{"formula": "(100) monoclinic AlCoGe surface", "sg": "P2_1/m, monoclinic", "case": "sites: 1", "xc": "RPA, on RPBE's structures", "hydrogen adsorption energy in the random phase approximation [eV]": -0.15, "RPA adsorption energy of CO [eV]": -0.58, "RPA relative adsorption energy E_ad(H) − E_ad(CO) [eV]": 0.43}
{"formula": "monoclinic CoSnP2O8", "sg": "P2_1/m, monoclinic", "case": "neutral O vacancy (V_O), O-rich conditions", "xc": "r2SCAN+U", "formation energy [eV]": 4.04}
{"formula": "(001) tetragonal Mn2SrP2 surface", "sg": "I4/mmm, tetragonal", "xc": "r²SCAN", "surface energy γ [J m-2]": 0.72}
{"formula": "monoclinic NiGeSb", "sg": "P2_1/c, monoclinic", "xc": "r²SCAN", "shear elastic modulus [GPa]": 58, "Young's modulus (Y) [GPa]": 147}
{"formula": "rhombohedral In2S3", "sg": "R-3c, rhombohedral", "case": "neutral In vacancy (V_In)", "xc": "r²SCAN", "vacancy-induced Δμ_tot [μB]": 1}
{"formula": "monoclinic Cd5HgO6", "sg": "C2/m, monoclinic", "xc": "r²SCAN", "shear elastic modulus [GPa]": 37, "Young's modulus (Y) [GPa]": 103}
{"formula": "orthorhombic PdLi2O2", "sg": "Immm, orthorhombic", "xc": "r²SCAN", "theoretical E_g [eV]": 1.60}
{"formula": "hexagonal CuHoGe", "sg": "P6_3mc, hexagonal", "xc": "r²SCAN", "remark": "4f levels left out", "theoretical E_g [eV]": 0.00}
{"formula": "Sr3Pd7B2", "sg": "R-3m", "case": "(0001) surface", "xc": "r²SCAN", "r2SCAN-calculated energy of nondissociative adsorption of H2S [eV]": -0.69}
{"formula": "tetragonal MnCd4TeSe4", "sg": "I-4, tetragonal", "xc": "r2SCAN+rVV10", "formation enthalpy [eV/atom]": -0.71}
{"formula": "monoclinic SnSc4Te4", "sg": "C2/m, monoclinic", "xc": "r2SCAN+rVV10", "formation enthalpy [eV/atom]": -1.27}
{"formula": "HfNbO4", "sg": "I41md", "case": "interstitial Li", "xc": "r²SCAN", "excess volume of the cell with one added Li atom over the pristine cell [Å3]": 4.7, "net spin moment change of the simulation cell after inserting one lithium atom [μB]": 0.45}